Computed values

1. Ni$_3$Si in #221, Re$_\text{Ni}$ center: PBEsol on r2SCAN geometries (remark: not checked against measurements) solution energy of Re relative to bulk Re and bulk Ni 1.71 eV
2. aluminum interstitial in amorphous GeSe$_2$, total charge +1, E$_F$ halfway between the band edges, sample mean over cells with the metal at each cell's lowest-energy site: r²SCAN (remark: not checked against measurements; a learned potential made the glass; the guest binds to a flaw of the glass in some cells) solution energy with bulk aluminum as the reference state -1.68 eV, solution energy relative to an isolated Al atom -5.26 eV
3. ZrC in #225, F trapped at a vacancy of Zr, F in V_Zr (5 Zr, 2 C nearby), displaced host C, solution energy with vacancy formation, F from HF, H$_2$ released, μ_Zr = elemental Zr: RPBE on rescaled r2SCAN geometries (remark: not checked against measurements) solution energy E$_{sol}$ excluding zero-point energy 5.20 eV, zero-point-corrected dissolution energy (zero-point term from r²SCAN) 5.14 eV
4. HfC in #225, Ge$_\text{Hf}$ center: PBEsol on r2SCAN geometries (remark: not checked against measurements) solution energy of Ge relative to bulk Ge and bulk Hf 6.53 eV
5. calcium interstitial in amorphous TiO$_2$, total charge +2, E$_F$ halfway between the band edges, sample mean over cells with the metal at each cell's lowest-energy site: PBEsol on r2SCAN geometries (remark: not checked against measurements; a learned potential made the glass) solution energy with bulk calcium as the reference state -6.39 eV, solution energy relative to an isolated Ca atom -8.49 eV
6. NiSi$_2$ in #225, Cr$_\text{Ni}$ center, chemical potentials bounded by the elemental phases or spontaneous vacancy formation, competing compounds not considered: RPBE on r2SCAN geometries (remark: not checked against measurements) solution energy of Cr under Ni-rich conditions, relative to bulk Cr 0.78 eV, solution energy of Cr under Si-rich conditions, relative to bulk Cr -0.16 eV
7. AlRh in #221, Ar trapped at a vacancy of Rh, Ar adjacent to 8 Al and 6 Rh, E$_f$(vacancy) included, reference states: Ar gas for the solute, pure Rh for the removed atom: r2SCAN+rVV10 on rescaled r2SCAN geometries (remark: not checked against measurements) solution energy E$_{sol}$ excluding zero-point energy 9.03 eV, zero-point-corrected dissolution energy (zero-point term from r²SCAN) 9.07 eV
8. TaSi$_2$ in #180, Re$_\text{Ta}$ center, chemical potentials bounded by the elemental phases or spontaneous vacancy formation, competing compounds not considered: r²SCAN (remark: not checked against measurements) solution energy of Re under Ta-rich conditions, relative to bulk Re 0.82 eV, solution energy of Re under Si-rich conditions, relative to bulk Re -0.56 eV